Computed values

Task: estimate the r2SCAN result for a neutral copper-on-aluminum antisite (CuAl) (14-fold site) in Al3CuRh4 (space group Pmmm) (32-atom host supercell).
Answer: density of states N(E) averaged over approximately EF ± 0.4 eV 0.451 states/eV per atom

Q: What does PBEsol give for a neutral N vacancy (next to 3 Ti and 3 Zr) in Zr2TiRuN4 (space group P21/m) (32-atom cell)?
A: The density of states N(E) averaged over approximately EF ± 0.4 eV is 0.327 states/eV per atom.